DFT results

At the r2SCAN level, Ba2Mg2Ga (C2/c) shows a first-neighbor distance r(Mg–Ga) of 2.88 Å and a first-neighbor distance r(Ba–Ga) of 3.54 Å.
According to r2SCAN, La2Au3ZnGa4 (P-4m2, #115) has a first-neighbor distance r(Au–Ga) of 2.53 Å, a first-neighbor distance r(Zn–Ga) of 2.60 Å and a first-neighbor distance r(La–Ga) of 3.35 Å.
At the r2SCAN level, MnPt9Al2 (P4/mmm, #123) shows a first-neighbor distance r(Pt–Al) of 2.73 Å, a shortest Pt–Pt distance of 2.74 Å and a first-neighbor distance r(Mn–Pt) of 2.76 Å.
According to r²SCAN+rVV10, Rb2BaCaCl6 (P2_1/c, #14) has a first-neighbor distance r(Ca–Cl) of 2.72 Å, a first-neighbor distance r(Ba–Cl) of 3.01 Å and a first-neighbor distance r(Rb–Cl) of 3.25 Å.
According to r2SCAN, ZrNi9Zn2 (P4/mmm) has a shortest Ni–Ni distance of 2.47 Å, a first-neighbor distance r(Ni–Zn) of 2.48 Å and a first-neighbor distance r(Zr–Ni) of 2.57 Å.
According to r2SCAN, Nb2VW (P4/mmm) has a first-neighbor distance r(Nb–V) of 2.78 Å and a first-neighbor distance r(Nb–W) of 2.78 Å.
At the r2SCAN level, Sc3PdC4 (Immm, #71) shows a shortest C–C distance of 1.44 Å, a first-neighbor distance r(Pd–C) of 2.20 Å and a first-neighbor distance r(Sc–C) of 2.32 Å.
At the r2SCAN level, Ni2AuAl (P4/mmm) shows a first-neighbor distance r(Ni–Al) of 2.60 Å and a first-neighbor distance r(Ni–Au) of 2.60 Å.
At the r2SCAN level, BaIrCuGa2 (P4/mmm, #123) shows a first-neighbor distance r(Ir–Ga) of 2.37 Å, a first-neighbor distance r(Ir–Cu) of 2.54 Å and a first-neighbor distance r(Ba–Cu) of 3.35 Å.
According to r2SCAN, Ba2Pd4GaSn3 (P-4m2) has a first-neighbor distance r(Pd–Ga) of 2.69 Å, a first-neighbor distance r(Pd–Sn) of 2.69 Å and a first-neighbor distance r(Ba–Ga) of 3.56 Å.
According to r2SCAN, CaSc2TiO6 (R3, #146) has a first-neighbor distance r(Ti–O) of 1.93 Å, a first-neighbor distance r(Sc–O) of 2.02 Å and a first-neighbor distance r(Ca–O) of 2.24 Å.
According to r²SCAN+rVV10, Na2UBr6 (P-31m, #162) has a first-neighbor distance r(U–Br) of 2.79 Å and a first-neighbor distance r(Na–Br) of 2.94 Å.
At the r2SCAN level, Ni4Cu (I4/m, #87) shows a shortest Ni–Ni distance of 2.45 Å and a first-neighbor distance r(Ni–Cu) of 2.47 Å.
At the r2SCAN level, Zn17Ga2 (R-3m, #166) shows a shortest Zn–Zn distance of 2.46 Å and a first-neighbor distance r(Zn–Ga) of 2.84 Å.
According to r²SCAN+rVV10, SrLa5Se6 (C2/m, #12) has a first-neighbor distance r(La–Se) of 3.04 Å and a first-neighbor distance r(Sr–Se) of 3.04 Å.
According to r²SCAN+U, CuCr2O5 (C2/c) has a first-neighbor distance r(Cr–O) of 1.80 Å and a first-neighbor distance r(Cu–O) of 1.80 Å.
At the r2SCAN level, Y2RhPt9 (P4/mmm, #123) shows a shortest Pt–Pt distance of 2.77 Å, a first-neighbor distance r(Rh–Pt) of 2.77 Å and a first-neighbor distance r(Y–Pt) of 2.85 Å.
According to r2SCAN, Sr4Ca (C2/m) has a first-neighbor distance r(Sr–Ca) of 4.15 Å.
According to r²SCAN+rVV10, C15H16O2S2 (P-1, #2) has a first-neighbor distance r(C–H) of 1.08 Å, a shortest C–C distance of 1.36 Å, a first-neighbor distance r(C–O) of 1.36 Å and a first-neighbor distance r(C–S) of 1.75 Å.
According to r2SCAN, Tl2Hg(SeO3)2 (R-3m, #166) has a first-neighbor distance r(Se–O) of 1.70 Å, a first-neighbor distance r(Hg–O) of 2.40 Å and a first-neighbor distance r(Tl–O) of 2.90 Å.
At the r2SCAN level, BaPbCd2F8 (I-4m2, #119) shows a first-neighbor distance r(Cd–F) of 2.38 Å, a first-neighbor distance r(Pb–F) of 2.53 Å and a first-neighbor distance r(Ba–F) of 2.61 Å.
At the r2SCAN level, Ni3Zn2Sn2 (R3m, #160) shows a first-neighbor distance r(Ni–Sn) of 2.52 Å and a first-neighbor distance r(Ni–Zn) of 2.53 Å.
According to r2SCAN, CaRh6SiSb3 (P-6m2, #187) has a first-neighbor distance r(Rh–Si) of 2.49 Å, a first-neighbor distance r(Rh–Sb) of 2.59 Å and a first-neighbor distance r(Ca–Sb) of 3.12 Å.
According to r²SCAN+rVV10, CsNaZnTe2 (C2/c, #15) has a first-neighbor distance r(Zn–Te) of 2.66 Å, a first-neighbor distance r(Na–Te) of 3.02 Å and a first-neighbor distance r(Cs–Te) of 3.87 Å.
At the r²SCAN+rVV10 level, C34H22S4 (C2/m, #12) shows a first-neighbor distance r(C–H) of 1.08 Å, a shortest C–C distance of 1.37 Å and a first-neighbor distance r(C–S) of 1.74 Å.
At the r2SCAN level, Ta3Nb (P4/mmm, #123) shows a first-neighbor distance r(Ta–Nb) of 2.86 Å and a shortest Ta–Ta distance of 2.86 Å.
According to r2SCAN, Cs2Pa3UO12 (R-3m, #166) has a first-neighbor distance r(U–O) of 2.07 Å, a first-neighbor distance r(Pa–O) of 2.15 Å and a first-neighbor distance r(Cs–O) of 3.47 Å.
According to r2SCAN, Cu2NiSn (Pmmn, #59) has a shortest Cu–Cu distance of 2.55 Å and a first-neighbor distance r(Ni–Sn) of 2.62 Å.
At the r²SCAN+U+rVV10 level, K3Ag2MnCl8 (P-3m1) shows a first-neighbor distance r(Ag–Cl) of 2.37 Å, a first-neighbor distance r(Mn–Cl) of 2.42 Å and a first-neighbor distance r(K–Cl) of 2.93 Å.
According to r2SCAN, LaMnAs2 (P4/nmm) has a first-neighbor distance r(Mn–As) of 2.58 Å, a shortest As–As distance of 2.87 Å and a first-neighbor distance r(La–As) of 3.12 Å.
At the r2SCAN level, Tl2Ba2PbCu2O8 (I4/mmm, #139) shows a first-neighbor distance r(Cu–O) of 1.94 Å, a first-neighbor distance r(Tl–O) of 1.99 Å, a first-neighbor distance r(Pb–O) of 2.66 Å and a first-neighbor distance r(Ba–O) of 2.70 Å.
At the r²SCAN+rVV10 level, InSnBi (I4mm, #107) shows a first-neighbor distance r(In–Sn) of 3.25 Å and a first-neighbor distance r(Sn–Bi) of 3.38 Å.